DFT results

Task: estimate the r2SCAN meta-GGA result for BaBiLiTe3 [No. 11].
Answer: conduction-band effective mass 0.24 m₀

Task: estimate the PET-OMAD-S (machine-learned potential) result for LaMg6Sc [No. 123].
Answer: bulk modulus 37 GPa